{"formula": "Bi₃Se₄Br", "sg": "No. 12", "xc": "r²SCAN+rVV10", "bulk modulus B_0 [GPa]": 35}
{"formula": "Ba₂MnTiO₅", "sg": "No. 46", "xc": "r²SCAN+U", "bulk modulus B_0 [GPa]": 87}
{"formula": "Cr2Ru", "sg": "I4/mmm", "xc": "r2SCAN", "bulk modulus B_0 [GPa]": 161}
{"formula": "RbMgAlF₆", "sg": "No. 74", "xc": "r²SCAN+rVV10", "bulk modulus B_0 [GPa]": 66}